Calculated properties

| formula | symmetry | system | method | result |
|---|---|---|---|---|
| Sr₂Au₃Al₄As | P-4m2 | - | PBEsol | D(E) averaged from about 0.4 eV below to about 0.4 eV above EF 0.437 states/eV per atom; highest Γ-point phonon frequency of the simulation cell 302.5 cm^-1 |
| YCoFeGe2 | I-4m2 | - | r2SCAN | D(E) averaged from about 0.4 eV below to about 0.4 eV above EF 0.562 states/eV per atom |
| Ti₆InSn | P2₁/m | 2 + 2 superlattice | r2SCAN | D(E) averaged from about 0.4 eV below to about 0.4 eV above EF 1.014 states/eV per atom |
| Nb₄Co₄InGa | P4/m | 1 + 1 superlattice | PBEsol | D(E) averaged from about 0.4 eV below to about 0.4 eV above EF 0.662 states/eV per atom |
| CoNiFeCu | Pmm2 | 1 + 1 superlattice | r2SCAN | D(E) averaged from about 0.4 eV below to about 0.4 eV above EF 0.669 states/eV per atom; spin polarisation of the electronic states near the Fermi level -57.78 %; highest spin moment of any atom 2.891 μ_B |
| ordered IrSn₀.₅Ge₀.₅ | P-3m1 | 4 + 4 superlattice | r2SCAN | D(E) averaged from about 0.4 eV below to about 0.4 eV above EF 0.366 states/eV per atom |
| SrNiCu₂ | R3m | - | PBEsol | D(E) averaged from about 0.4 eV below to about 0.4 eV above EF 0.525 states/eV per atom |
| A15 Nb₃Te | - | - | r2SCAN | D(E) averaged from about 0.4 eV below to about 0.4 eV above EF 0.487 states/eV per atom |
| Sr₂AgHgBi₂ | P3m1 | 2 + 2 superlattice | TASK | D(E) averaged from about 0.4 eV below to about 0.4 eV above EF 0.214 states/eV per atom |
| GdAlGa | P6/mmm | 1 + 1 superlattice | r2SCAN | D(E) averaged from about 0.4 eV below to about 0.4 eV above EF 0.437 states/eV per atom; spin polarisation of the electronic states near the Fermi level -14.02 %; highest spin moment of any atom 6.870 μ_B |
| Zr₂Ta₂SeSTe₆ | P3m1 | 1 + 1 superlattice | LDA | D(E) averaged from about 0.4 eV below to about 0.4 eV above EF 0.466 states/eV per atom |
| Cu3Ir | P63/mmc | - | LDA | D(E) averaged from about 0.4 eV below to about 0.4 eV above EF 0.920 states/eV per atom |
| Au | Im-3m | - | sX-LDA | D(E) averaged from about 0.4 eV below to about 0.4 eV above EF 0.224 states/eV per atom |
| VMoB3 | Amm2 | 1 + 1 superlattice | AM05 | D(E) averaged from about 0.4 eV below to about 0.4 eV above EF 0.400 states/eV per atom |
| CsCl-type rhodium aluminide | - | - | HSE06 | D(E) averaged from about 0.4 eV below to about 0.4 eV above EF 0.208 states/eV per atom |
| MoNi₃Cu₂Pd₂ | Pmm2 | 1 + 1 superlattice | r2SCAN | D(E) averaged from about 0.4 eV below to about 0.4 eV above EF 0.995 states/eV per atom |